Simulation summary

| compound | case | functional | remark | result |
|---|---|---|---|---|
| Se on Si's site near the interface of pseudomorphic Si0.75Ge0.25 on Si(001) | 2.0 Å into Si from interface 1, 4-fold Si-coordinated site | hybrid DFT (HSE06) | one site in one model; shallow levels aren't counted | stable charge state at the VBM of Si0.75Ge0.25 2 e; stable charge q at the Si0.75Ge0.25 conduction-band edge Fermi level position 0.00 e |
| ZnO | Ru_{Zn} center, spin-polarized, total moment 1 μB at charge state +3 and 0 μB at charge state +2 | HISS | such values missed their lab check | PL FWHM (0 K, electron capture, initial charge +3) 0.47 eV |
| non-crystalline In-Ga oxide of metal composition In:Ga = 1:2 | O atom (neighbours Ga at 1.86 Å (which has 4 O), Ga at 1.97 Å (4 O), Ga at 2.07 Å (5 O); 1.7 Å from the defect) at an O vacancy holding one H (charge 0; as H on metal; the missing O was bonded to 4 Ga; nearest metals Ga at 1.7 Å, Ga at 2.0 Å, Ga at 2.1 Å, Ga at 2.1 Å and Ga at 3.3 Å) | HSE06 on r2SCAN geometries | a learned potential made the glass; this form is never the stable one in HSE06 | s-projected atomic spin population (PAW sphere) 0.009 electrons; p-electron spin moment of the atom within its PAW sphere 0.081 electrons |
| clean m-HfO2(-111) | F atom (in F4W; bonded to W, and to Hf of the surface; F-W 2.02 Å, F-surface Hf 2.17 Å) of the adsorbed product of the step WF5* → WF4* + F* (earlier: WF6 dissociates at its bond to F), surface concentration Γ = 0.76 nm⁻² | PBEsol ΔSCF on r2SCAN+rVV10 geometries | not checked against measurements; the product may have lower forms | F 1s BE shift (reference: F attached to W in WF6 vapor) -2.48 eV |
| aqueous acid attack by H3O⁺ on cluster-modeled ScN (Sc(OH)F(H2O)-NHSc(OH)2(H2O)) with hydrolytic Sc-N bond rupture | hydrolytic pathway, 1 M etchant, 3 added explicit waters | B3LYP-D4/C-PCM | this method missed its lab check; the metal has fewer neighbors than in many solids, so may react far more easily than its film; the metal may hold too few waters; ωB97M-V's barriers on metals are below measured ones; forms with a further bridge, which can be much lower, were left out | free energy difference at 25 °C between the two points that fix the ωB97M-V barrier (upper minus lower) 54.4 kJ mol⁻¹ |
| solid Ti(C15H39N4Si3)(NHtBu) (C15H39N4Si3 has SMILES C[Si](C)(C)[N-]CCN(CC[N-][Si](C)(C)C)CC[N-][Si](C)(C)C) | molecular crystal, space group Cc, 2 formula units per primitive cell, hypothetical packing copied from the Zr analogue, an ordered model of a disordered crystal | rev-vdW-DF2 | - | average Ti–N bond length 2.078 Å; shortest H···H contact between neighboring molecules 2.08 Å; shortest intermolecular C···H distance 2.79 Å; shortest C···C contact between neighboring molecules 3.56 Å |
| reaction RhCl(CO)2* → RhCl(CO)* + CO* on the Al/Rh termination of RhAl(110) precovered by Cl at 5.9 per nm² | surface cell area 1.01 nm² | RPBE//rev-vdW-DF2 | - | apparent activation barrier, referenced to the gas-phase reactant 0.44 eV; E_TS(covered) − E_TS(clean), both relative to the gas phase 2.11 eV |
| bare Mo(110) | surface Mo atom (bonded to 10 Mo, and to 2 C of the adsorbate; level with the adsorbate-free surface's top heavy atom; one of 2 alike) beside intact adsorbed HfCp(NMe2)3, coverage 0.89 per nm² | r2SCAN on r2SCAN+rVV10 geometries | partly dissociated, with a bond stretched by over 18% | ground-state q_Bader(Mo) 0.26 e; q_Bader(Mo) with the core hole (hole charge included) -0.21 e |